Compound, System, Theory, Remark, Total energy relative to the ferroelectric orthorhombic phase (Pca21) [meV per formula unit]
non-polar orthorhombic (Pbcn) HfO2 with Ta on 12.5% of the cation sites and compensating vacancies on 3.12% of the cation sites, "stress-free, one quasi-random Hf27Ta4O64 cell", r2SCAN+rVV10, not checked against measurements, 36.0
"Pb-substituted Pbca Hf0.5Zr0.5O2 (antipolar orthorhombic), Pb/(all cations) = 9.38%, compensating O vacancy site fraction = 4.69%", "unstressed, disorder represented by a single Zr15Hf14Pb3O61 quasirandom cell", HSE06 on r2SCAN+rVV10 geometries, not checked against measurements, -3.5
Ti-doped antipolar orthorhombic Pbca HfO2 with 12.5% of the cation sites occupied by Ti, "unstressed, disorder represented by a single Hf28Ti4O64 quasirandom cell", PBEsol, not checked against measurements, -12.6
"La,Ce-codoped m-Hf0.5Zr0.5O2 (P21/c), 12.5% La and 6.25% Ce per cation site, compensating V_O on 3.12% of O sites", "unstressed, disorder represented by a single Hf13Zr13La4Ce2O62 quasirandom cell", r2SCAN+rVV10, not checked against measurements; the polar phase is strongly distorted, 40.9
charge-compensated V-doped monoclinic ZrO2 (P21/c) with V on 12.5% of the metal sites and metal vacancies on 3.12% of the metal sites, "unstressed, disorder represented by a single Zr27V4O64 quasirandom cell", r2SCAN, not checked against measurements, -50.7
monoclinic P21/c ZrO2 co-doped with Lu (6.25%) and Nb (6.25%) on the cation sublattice, "unstressed, disorder represented by a single Zr28Lu2Nb2O64 quasirandom cell", LDA, not checked against measurements, -36.3
m-Hf0.5Zr0.5O2 (space group P21/c) with substitutional Ga at 6.25% of cation sites and F at 3.12% of anion sites, "unstressed, disorder represented by a single Hf15Zr15Ga2O62F2 quasirandom cell", r2SCAN, not checked against measurements, -48.3
"HfO2:Y,Si (antipolar Pbca, Y = 6.25% of cations, Si = 3.12% of cations, compensating V_O = 1.56% of O sites)", "unstressed, disorder represented by a single Hf29Y2SiO63 quasirandom cell", PBEsol, not checked against measurements, -9.7